According to HISS, Pb3SnSe4 in P4/mmm has a computed smallest direct gap of 0.290 eV. At the HSE06 level, Ga4 N2 P1 Sb1 in P-4m2 shows a formation energy of -0.04 eV/atom. According to PBEsol, SbRh3 in Pm-3m (+2.4% biaxial strain in the (001) plane) (remark: without LO-TO splitting) has a highest zone-center phonon frequency of 230 cm-1. At the HSE12s level, S1 V1 in Cm (cell parameters taken from NbS) shows a largest spin moment on one atom of 2.336 μB. At the PBEsol level, Pt3 W1 in P4/mmm shows a resistivity from phonons at 300 K (in the basal plane) of 6.689 μΩ cm, a resistivity from phonons at 300 K (along c) of 17.66 μΩ cm, an electron-phonon coupling constant λ of 0.365 and an electrons' mean free path at 300 K of 9.284 nm. At the PET-OMAD-S (machine-learned potential) level, Al1 K1 Se2 in I4/mcm shows a shear modulus (Hill average) of 17.01 GPa, a Young's modulus (Hill average) of 42.01 GPa, an elastic constant C11 of 45.32 GPa, an elastic constant C12 of 13.63 GPa, an elastic constant C13 of 9.53 GPa and an elastic constant C33 of 89.43 GPa. According to r2SCAN+rVV10, Cu2 Hg1 Pb1 Se2 Te2 in Fmm2 has a volume of 27.8 Å³/atom. According to PBEsol, Ga1 N5 Y4 in Immm has a formation energy of -1.41 eV/atom.